Calculated properties

double perovskite WFeCa2O6
functional: r²SCAN+U
bulk elastic modulus: 151 GPa

Zr8Ge7SiO32 in I-4
functional: HSE06
V/N: 10.3 Å3/atom

tetragonal Zn4Rh3Ni in P4/mmm
functional: r2SCAN
V/N: 12.9 Å3/atom

trigonal SrAs2O6 in P-31m
functional: HSE06
electron complexity factor (HSE06): 1
smallest principal electron effective mass (HSE06): 0.41 mₑ
HSE06 electron effective mass along the heaviest direction: 0.60 mₑ
minimum same-k energy spacing from the lowest conduction band to the next near the conduction band minimum in HSE06: 1.91 eV
assured electron Fermi-surface complexity factor N_v*K* at the HSE06 level: 1
assured electron density-of-states effective mass (HSE06): 0.46 mₑ

orthorhombic Sn5InNiY2 in Amm2
functional: r2SCAN
average formation energy E_f for a vacancy set: 1.10 eV

orthorhombic GaSrAs(210) surface in Pnma
functional: r2SCAN
remark: on (210), next to As, Ga and Sr
E_a(H2(g) dissociative adsorption, r2SCAN): 0.49 eV
E_a(H2* dissociation, r2SCAN): 0.58 eV
r2SCAN saddle-point energy for H2 dissociation: 0.49 eV

tetragonal RhCs4O5 in I4, neutral oxygen vacancy defect (Vac_{O})
functional: r2SCAN
vacancy-induced change in total magnetic moment: 0.00 Bohr magnetons

tetragonal ZnCdHg2S4 in I-4, carriers: both
functional: HSE06
HSE06 minimum same-k energy spacing from the lowest conduction band to the next near the conduction band minimum (up to 5 eV): 2.71 eV
HSE06 hole effective mass along the lightest direction: 0.79 mₑ
m_h* in the heaviest direction (HSE06): 0.89 mₑ
assured HSE06 hole DOS effective mass: 1.96 mₑ
hole Fermi surface complexity factor (HSE06): 3.5
assured valence-band Fermi surface complexity factor N_v*K* from HSE06: 3.5

trigonal EuLa2O3(10-13) surface in P-3m1
functional: r²SCAN+rVV10
specific surface energy: 1.05 J/m2

Ca2PtO4 in Pbam, (110) surface
functional: r2SCAN
remark: may be polar
specific surface energy: 1.61 J/m2

cubic InNb3 in Pm-3n
functional: r2SCAN
average formation energy E_f for a vacancy set: 2.25 eV

hexagonal In2SrP2(10-10) surface in P63/mmc
functional: r2SCAN
specific surface energy: 0.71 J/m2

Ac4N3 in R-3m
functional: r²SCAN+D4
calculated energy band gap: 0.00 eV

monoclinic Zn2CdSe3 in Cc, share: 32
functional: HSE06 with 32% exact exchange
HSE06 gap at a Fock exchange fraction of 32%: 2.34 eV

Bi12SiO20 in I23
functional: DD-RSH-CAM with spin-orbit coupling
calculated smallest vertical gap relative to the band gap E_g, both from DD-RSH-CAM: 0.27 eV

tetragonal ScPr2Si2(211) surface in P4/mbm
functional: r2SCAN
specific surface energy: 1.22 J/m2

triclinic TiCuPS5 in P-1
functional: HSE06+D3
calculated energy band gap: 1.45 eV

monoclinic Sn3Ba2S8 in C2/m
functional: r2SCAN
remark: no self-trapped carrier was found
self-trapping energy E_ST for electrons: 0.00 eV
self-trapping energy of a metal- or metalloid-centered electron polaron: 0.00 eV

rhombohedral Au7Ca13 in R-3
functional: r2SCAN
ΔE_f: -0.55 eV atom⁻¹

AgZn3InS5 in P21
functional: DD-RSH-CAM with spin-orbit coupling
calculated energy band gap: 2.96 eV

Cd2OTe in I-42d
functional: the study of doping limits (r²SCAN, against HSE06's band edges)
n-type Fermi-level limit below E_C: -1.65 eV

Fe5Ir3 in Cmmm, (201) surface
functional: r2SCAN
specific surface energy: 2.67 J/m2

monoclinic Co3CsO6 in C2/m
functional: r2SCAN
V/N: 14.3 Å3/atom

monoclinic RhCuTe4 in P21/c
functional: HSE06
calculated energy band gap: 0.00 eV